When GeSc₄Te₇ (No. 164) is calculated with rev-vdW-DF2, the calculated density is 5.424 g cm⁻³, the mean nearest-neighbour distance is 2.888 Å, the lattice parameter along the a axis is 4.129 Å and the avg. NN distance at the Sc site (6 neighbors) is 2.942 Å.

We ran SevenNet-l3i5 (machine-learned potential) on ordered Ga₀.₅Al₀.₅N (No. 8) (biaxial ε_∥ = -1.2%, (001) plane) and found that its E(ε) − E(0) is 3.502 meV per atom and its mean biaxial stress (tension positive) is -4.248 GPa.

When Sr₂AlNbO₆ (No. 123) is calculated with WC (remark: doubtful: it includes the strain energy of another functional's geometry), the enthalpy of formation is -3.05 eV/atom.

We ran DFT (PBE) on BAlN2 (P3m1) and found that its V/N is 8.4 Å³/atom.

When a 2D sheet of ZrSn₃S₈ (-1.2% in-plane biaxial strain) is calculated with DFT (PBE), the ionisation energy is 6.62 eV.

When NiAl2O4 (Fd-3m) is calculated with rigid-ion Morse (force field), the bulk elastic modulus is 223 GPa.

When Hf₃NbN₄ (No. 123) is calculated with DFT (PBE), the average DOS within approximately ±0.2 eV of the Fermi level is 0.343 states/eV per atom.

We ran r²SCANh on TiZr2O6 (Immm) (at 6 GPa) and found that its calculated VBM–CBM gap is 3.03 eV.